Task: estimate the CCSD(T)//ωB97X-D3(BJ) result for the gas-phase ion-pair formation e⁻ + TaO(OMe) → TaO⁻ + OCH3⁺ (rearranged) + e⁻ (remark: not checked against measurements).
Answer: thermochemical threshold energy at 0 K 10.93 eV

Q: What does PBE0-D3(BJ)//ωB97X-D3(BJ) give for the dissociative (e,2e) reaction of gas-phase TaOF3 leading to neutral TaOF2 and the F⁺ ion (remark: not checked against measurements)?
A: The thermochemical threshold energy at 0 K is 23.85 eV.

Task: estimate the r2SCAN-D4//ωB97X-D3(BJ) result for the AsCl + Br⁻ channel of DEA to gaseous AsClBr (remark: not checked against measurements).
Answer: thermochemical threshold energy at 0 K -0.59 eV

Task: estimate the PBE0-D3(BJ)//ωB97X-D3(BJ) result for the AlI + I⁻ channel of DEA to gaseous AlI2 (remark: not checked against measurements).
Answer: thermochemical threshold energy at 0 K -1.12 eV